Q: What does HSE06 on r2SCAN+rVV10 geometries give for germanium-doped Hf₀.₅Zr₀.₅O₂ in the polar Pca2_1 phase, Ge on 6.25% of cation sites (film constrained in plane to the (111) net of the polar phase, biaxially strained by -2%, own lowest-energy orientation, alloy modeled by one Hf₁₅Zr₁₅Ge₂O₆₄ SQS) (remark: not checked against measurements)?
A: The calculated band gap (counting any defect levels) is 5.57 eV.

Task: estimate the r2SCAN meta-GGA result for polar orthorhombic (Pca21) ZrO2 with Sr on 6.25% of the cation sites and compensating vacancies on 3.12% of the O sites ((111) film at -2% biaxial strain, one quasi-random Zr30Sr2O62 cell, single domain, axis 1 the long one and 3 along the polarization as counted from fluorite) (remark: not checked against measurements; functionals disagree widely).
Answer: piezoelectric constant e33 -1.40 C/m²

Q: What does PBEsol on rescaled r2SCAN geometries (VASP) give for Ag-site Bi at the (111) ISF in Ag (silver) (space group Fm-3m) (remark: not checked against measurements)?
A: The segregation energy (on the site nearest the fault plane, negative if bound) is -0.079 eV.

Q: What does r2SCAN with half a core hole give for an O atom (of a hydroxyl; neighbours Zn at 2.02 Å (which has 4 O), In at 2.21 Å (6 O), Zn at 2.26 Å (5 O); H at 0.970 Å; 0.97 Å from the defect) at interstitial H (charge +1; as a hydroxyl; nearest metals Zn at 2.5 Å, Zn at 2.7 Å, Zn at 2.8 Å, In at 2.9 Å and Ga at 3.6 Å) in a-In–Ga–Zn–O with cation ratio In:Ga:Zn = 4:2:3 (broadened by 1 eV, energy scale aligned to the experimental peak of ZnO) (remark: such values missed their lab check; a learned potential made the glass)?
A: The onset of the O K-edge absorption (where the cross-section reaches 0.25 Mb) is 533.42 eV, the centroid of the O K-edge absorption (over 528 to 548 eV) is 539.91 eV, the peak energy of the O K-edge absorption (1st of 4 peaks) is 536.3 eV, the peak energy of the O K-edge absorption (2nd of 4 peaks) is 537.8 eV, the peak energy of the O K-edge absorption (3rd of 4 peaks) is 543.6 eV and the peak energy of the O K-edge absorption (4th of 4 peaks) is 545.2 eV.

Task: estimate the LAK ΔSCF on r2SCAN geometries result for a Ga atom (neighbours O at 1.87, 1.90, 1.94 and 2.04 Å; H at 1.70 Å; nearest metal Ga at 3.04 Å; 1.7 Å from the defect) at an O vacancy holding two H (charge 0; as two H on metals; the missing O was bonded to 2 In and 2 Ga; nearest metals Ga at 1.8 Å, In at 2.1 Å, Ga at 2.4 Å, In at 2.5 Å and In at 3.6 Å) in amorphous phase of InGaZnO₄ (270 K/ps quench) (remark: not checked against measurements; a learned potential made the glass).
Answer: core-level Ga 2p binding-energy shift (relative to its element's mean in the defect-free film) 0.27 eV

Task: estimate the r2SCAN-D4/SMD//B3LYP-D4 result for the aqueous cleavage of the Si-O bond of Si(OPO(OH)2)(OSiH3)2-OSiH3 (a cluster model of SiO2) by HF2⁻ (3 further explicit waters, etchant at 1 mol/L, associative path) (remark: this method missed its lab check).
Answer: Gibbs energy barrier at 25 °C (largest rise from the reactants or any minimum reached first) 26.5 kJ/mol and log10 of the Eyring rate per bond in s⁻¹ (25 °C, 1 mol/L of etchant) 8.2

Task: estimate the HSE06 hybrid DFT result for a Hf atom (bonded to 8 O at 2.05 to 2.63 Å; 2.4 Å into the amorphous HfO2 from the interface) in a stack of amorphous In₂O₃ with an amorphous HfO₂ overlayer (remark: one small model of the interface).
Answer: intrinsic-atomic-orbital (IAO) charge of Hf (ground state) 1.50 e

Task: estimate the optB86b-vdW on r2SCAN geometries result for Mg_Al in Al₃Sc (scandium trialuminide) (space group Pm-3m) (remark: not checked against measurements).
Answer: solution energy (against bulk Mg and bulk Al) 0.46 eV